Simulation summary

Within r²SCAN, an isolated Cu impurity in B6 Ta5 (Cmmm) is found to have a heat of solution of Cu of 1.47 eV, a heat of solution of Cu at saturation of 1.47 eV, a change of volume by one atom of Cu of 7.5 Å³ and an excess of the heat at saturation over that from the element of 0.00 eV.

An isolated Cu impurity in C2 N1 Ta4 (R-3m) was studied in r²SCAN, where its heat of solution of Cu equals 1.49 eV, its heat of solution of Cu at saturation equals 1.49 eV, its change of volume by one atom of Cu equals -1.5 Å³ and its excess of the heat at saturation over that from the element equals 0.00 eV.

An isolated Cu impurity in Ga1 N2 Ti4 (Cmcm) was studied in r²SCAN, where its heat of solution of Cu equals 0.03 eV, its heat of solution of Cu at saturation equals 0.03 eV, its change of volume by one atom of Cu equals -2.5 Å³ and its excess of the heat at saturation over that from the element equals 0.00 eV.

Within r²SCAN, a dilute Cu solute in Ta5Mo4Fe (P4/mmm) is found to have a heat of solution of Cu of 0.48 eV, a heat of solution of Cu at saturation of 0.48 eV, a change of volume by one atom of Cu of 1.0 Å³ and an excess of the heat at saturation over that from the element of 0.00 eV.

Within r²SCAN, an isolated Cu impurity in Hf4 N5 (I4/m) is found to have a heat of solution of Cu of 1.92 eV, a heat of solution of Cu at saturation of 1.92 eV, a change of volume by one atom of Cu of 3.3 Å³ and an excess of the heat at saturation over that from the element of 0.00 eV.

Within r²SCAN, an isolated Cu impurity in Hf6 N8 Sc1 (Fm-3m) is found to have a heat of solution of Cu of 2.28 eV, a heat of solution of Cu at saturation of 2.28 eV, a change of volume by one atom of Cu of 3.4 Å³ and an excess of the heat at saturation over that from the element of 0.00 eV.

An isolated Cu impurity in Hf5 N2 (C2/c) was studied in r²SCAN, where its heat of solution of Cu equals 1.81 eV, its heat of solution of Cu at saturation equals 2.35 eV, its change of volume by one atom of Cu equals 14.1 Å³ and its excess of the heat at saturation over that from the element equals 0.54 eV.

Within r²SCAN, an isolated Cu impurity in α-WB (I4_1/amd) is found to have a heat of solution of Cu of 1.22 eV, a heat of solution of Cu at saturation of 1.22 eV, a change of volume by one atom of Cu of -1.8 Å³ and an excess of the heat at saturation over that from the element of 0.00 eV.